formula	system	functional	remark	initial-state zinc 1s core-electron binding energy minus its mean value in the film without defects [eV]	ΔEB(Zn 1s, initial state) with respect to the same site in the defect-free cell [eV]
low-density amorphous structure of InGaZnO₄ at 5.53 grams per cubic centimetre	Zn atom (bonded to 4 O; to 5 O without the defect; 3.42 Å from the defect) at an O vacancy holding one H (charge -1; as H on metal; the missing O was bonded to 2 In, 1 Ga and 1 Zn; nearest metals Zn at 1.6 Å, In at 2.0 Å, In at 2.7 Å, Ga at 3.3 Å and Zn at 3.4 Å)	r2SCAN	not checked against measurements; a learned potential made the glass; metals trap two of the electrons, and in HSE06 such forms are almost never as stable as charge +1; includes a lasting rearrangement of the glass; without the cell's charged background, about 0.2 eV higher per unit of positive charge; with the core hole its sign may differ	-0.09	0.37